## PmAlO3 (R-3c), (12-32) surface
r²SCAN results
surface energy: 1.7 J/m2

## Mg2HfTiO6 (R-3)
r²SCAN+U results
energy of formation: -3.4 eV/atom

## Ti8Cd4Mg6O9 (P-3m1)
r²SCAN results
volume: 12 Å³/atom

## Zr5Hf3O15 (P1), start: r²SCAN
GW (G0W0 from r²SCAN) results
computed band gap: 2.1 eV